Calculated properties

Calculations on ordered Ge3.5Si2.5C in No. 160 with r2SCAN meta-GGA yield a formation enthalpy of 0.36 eV per atom. With PET-OMAD-S (machine-learned potential), we obtain for B7NP6 in No. 119 a formation enthalpy of -0.38 eV per atom. Calculations on ZnIr2Sn2 in P-3m1 with r2SCAN+SOC yield a formation enthalpy of -0.20 eV per atom. With HSE06 hybrid DFT, we obtain for In3O4I in No. 123 (remark: doubtful: it includes the strain energy of another functional's geometry) a formation enthalpy of -1.14 eV per atom. Calculations on MgPd2 in No. 227 with r2SCAN meta-GGA yield a formation enthalpy of -0.41 eV per atom. With HSE06 hybrid DFT, we obtain for WRh2Al3 in No. 123 a formation enthalpy of -0.80 eV per atom. Calculations on Ca4CdAs in No. 123 with r2SCAN meta-GGA yield a formation enthalpy of -0.63 eV per atom. Calculations on LiCu2P2 in No. 139 with r2SCAN meta-GGA yield a formation enthalpy of -0.39 eV per atom. With HSE06 hybrid DFT, we obtain for InGaBAlP4 in No. 6 a formation enthalpy of -0.27 eV per atom. With r2SCAN meta-GGA, we obtain for Sc2IrCo in No. 225 a formation enthalpy of -0.78 eV per atom. With optB88-vdW, we obtain for Hf4AgC2S in No. 187 a formation enthalpy of -1.02 eV per atom. Calculations on Mo4Al3Pt in No. 42 with DFT (PBEsol) yield a formation enthalpy of -0.22 eV per atom. With DFT (PBEsol), we obtain for InScTi2Ag2 in No. 107 a formation enthalpy of -0.10 eV per atom. With DFT-LDA, we obtain for Sr2NiAl2Ga in No. 187 a formation enthalpy of -0.28 eV per atom. With r2SCAN meta-GGA, we obtain for BaAuPb3 in No. 107 a formation enthalpy of -0.48 eV per atom. With MACE-MPA-0 (machine-learned potential), we obtain for Rh6ZnGaSn4 in No. 191 a formation enthalpy of -0.34 eV per atom. Calculations on SnGe8Si3 in No. 25 with HSE06 hybrid DFT yield a formation enthalpy of 0.04 eV per atom. With DFT (PBEsol), we obtain for B2NP in No. 160 a formation enthalpy of -0.35 eV per atom. With r2SCAN meta-GGA, we obtain for CsAuBr6 in No. 148 a formation enthalpy of -0.69 eV per atom. With r2SCAN meta-GGA, we obtain for Ti3O in No. 65 a formation enthalpy of -1.54 eV per atom. With WC, we obtain for ScZrNi2 in No. 38 (remark: doubtful: it includes the strain energy of another functional's geometry) a formation enthalpy of -0.48 eV per atom. With WC, we obtain for NaCu2PSe4 in No. 121 a formation enthalpy of -0.32 eV per atom. Calculations on Ti2V3CN4 in No. 187 with HSE06 hybrid DFT (remark: doubtful: it includes the strain energy of another functional's geometry) yield a formation enthalpy of -1.07 eV per atom. Calculations on RuLiO3 in No. 47 with HSE06 hybrid DFT yield a formation enthalpy of -1.01 eV per atom. With r2SCAN meta-GGA, we obtain for LaIr2In2 in No. 139 a formation enthalpy of -0.39 eV per atom. Calculations on ordered KLiMg0.5Zn0.5Te2 in No. 8 with r2SCAN meta-GGA yield a formation enthalpy of -1.10 eV per atom. With r2SCAN meta-GGA, we obtain for Be2Si2PBi3 in C2 a formation enthalpy of 0.15 eV per atom. With DFT (PBEsol), we obtain for ZrAuAl in P-6m2 a formation enthalpy of -0.66 eV per atom. With DFT (PBEsol), we obtain for MgLa2SnO6 in No. 148 a formation enthalpy of -2.91 eV per atom. With DFT-LDA, we obtain for CuGa2AsS2 in No. 119 a formation enthalpy of -0.53 eV per atom. With DFT-LDA, we obtain for YAgSSe in No. 166 (remark: doubtful: it includes the strain energy of another functional's geometry) a formation enthalpy of -1.28 eV per atom. With SOGGA11, we obtain for Pb2SrS3 in No. 71 a formation enthalpy of -0.92 eV per atom.